Computed values

rubidium potassium silver antimonide Rb3K2AgSb2 [#166] by DD-RSH-CAM+SOC -> calculated smallest direct gap 1.749 eV
lanthanum gallium oxide [#221] by HSE06 hybrid DFT -> calculated band gap 4.74 eV; vs experimental value: LaGaO3 (orthorhombic perovskite, Pnma): band gap 4.4 eV
Sn3GeO8 [#47], -1% biaxial strain in the (010) plane by rigid-ion Morse (force field) -> average volume per atom 11.2 Å3/atom
Zr-Mn-Rh compound Zr2MnRh [#65] by MACE-MPA-0 (machine-learned potential) (remark: without LO-TO splitting) -> maximum zone-center phonon frequency (no LO-TO splitting) 213 1/cm
Zr3AlN [Cmcm], +3% uniaxial strain along [001] by r²SCAN+D3(BJ) -> average volume per atom 17.5 Å3/atom
lead zinc telluride Pb4ZnTe5 [#12] by r2SCAN meta-GGA -> formation energy from the elements -0.42 eV/atom
Pb4SbAsBr2 [#119], +4.5% biaxial strain in the (001) plane by r2SCAN meta-GGA -> a 6.619 Å, lattice parameter c 12.88 Å, D_calc 6.973 g/cm^3, mean nearest-neighbour distance 3.013 Å, min. As–1NN distance 2.815 Å, maximum first-shell bond length around arsenic 3.317 Å
Ru-Mn compound Ru2Mn [#164], on the lattice of Fe2Mn by DFT-LDA -> DOS near E_F (about ±0.2 eV) 1.329 states/eV per atom, Fermi velocity averaged over the Fermi surface 3.367 10⁵ m/s, DOS spin polarization near E_F 36.43 %, maximum atom-resolved spin moment 0.954 Bohr magnetons, MAE (positive for easy axis) -0.026 meV per atom, magnetocrystalline anisotropy energy density (positive for an easy axis) -0.402 MJ/m³